First-principles data

COH* dissociation to CO* + H* at the (321) surface of molybdenum by optB88-vdW//rev-vdW-DF2 (remark: the same calculation in rev-vdW-DF2 missed its lab check) => forward activation barrier from the adsorbed reactant 0.50 eV
Al(C2H5)2F(ads) → Al(C2H5)2(ads) + F(ads) on RhAl(110) with mixed Al/Rh termination by r2SCAN+rVV10//rev-vdW-DF2 (remark: the same calculation in rev-vdW-DF2 missed its lab check) => forward activation barrier from the adsorbed reactant 1.08 eV, TS energy vs. gas-phase reactant -1.15 eV